OsSbS (space group P21/c) (at 600 K) was studied in DFT-r2SCAN, where its median free path of the heat carriers equals 59 nm, its median group velocity of heat-carrying phonons equals 2.9 km/s and its median relaxation time of heat-carrying phonons equals 20 ps.
Positive charge carriers (holes) in skutterudite cobalt triarsenide was studied in r2SCAN+SOC (remark: The undoped crystal's own electrons and holes change the coefficient by 10 μV/K or more up to 10¹⁹ per cm³ at 600 K and up to 10¹⁹ at 900 K, and the second set's often at heavier doping and lower temperature too. Those values hang on the gap, and on giving electrons and holes the same relaxation time. r2SCAN usually makes a gap too narrow. HSE06 gives these bands a gap of 0.58 eV), where its S at carrier concentration 1e+18 cm⁻³ and T = 300 K equals 160 μV K⁻¹, its S at carrier concentration 1e+19 cm⁻³ and T = 300 K equals 65 μV K⁻¹ and its S at carrier concentration 1e+20 cm⁻³ and T = 300 K equals 27 μV K⁻¹.